When Bi on Si's site in 3C-SiC (space group F-43m) (charge +1) is calculated with r2SCAN, the Bi–C interatomic distance (4 closest C neighbours) is 2.15 angstrom and the Bi–C stretching force constant for the 4 nearest C neighbors is 12.9 eV/Å².